Calculated properties

KRhO2 (P-3m1, No. 164) | r²SCAN+D3(BJ)-ATM | low-frequency dielectric constant: 9.7
Be2CdZn2S5 (R3m, No. 160), lattice parameters set to Be2CdZn2Se5 values | DFT-PBEsol | low-frequency dielectric constant: 11.3
barium yttrium oxide (Fd-3m, No. 227) | DFT-PBEsol | low-frequency dielectric constant: 15.6
B2PAs (P-4m2, No. 115) | DFT (LDA) (remark: doubtful) | low-frequency dielectric constant: 9.7
CdSiBr6 (R-3, No. 148) | SG4 (remark: doubtful) | low-frequency dielectric constant: 16.5
LuZrTaO6 (P42nm, No. 102) | DFT (r2SCAN) | low-frequency dielectric constant: 31.6
Lu2CrO6 (I-42m, No. 121), applied [110]–[001] shear of +3% | DFT (r2SCAN) | low-frequency dielectric constant: 12.3
Rb2Li2ThO4 (C2/m, No. 12), +2.25% equibiaxial strain in (010) | DFT (r2SCAN) | low-frequency dielectric constant: 13.9